Simulation summary

GGA-PBE gives LiMg6InO8 (P4/mmm) (biaxial ε∥ = -0.75%, (110) plane) a lattice constant a of 4.297 Å, a lattice constant c of 8.616 Å, a density of 4.129 g/cm³, a mean distance to the nearest neighbour of 2.079 Å, a shortest distance from Mg to its first shell of neighbours of 1.989 Å and a longest distance from Mg to its first shell of neighbours of 2.319 Å.